Computed values

InGaZnO₄ (amorphous), Zn atom (bonded to 4 O; 3.93 Å from the defect) at an O vacancy holding one H (charge +1; as H on metal; the missing O was bonded to 1 Ga and 3 Zn; nearest metals Zn at 1.8 Å, Zn at 1.9 Å, Zn at 2.6 Å, Ga at 3.0 Å and In at 3.4 Å) by LAK on r²SCAN geometries (remark: such values missed their lab check; a learned potential made the glass) => C_Q(⁶⁷Zn) -12.9 MHz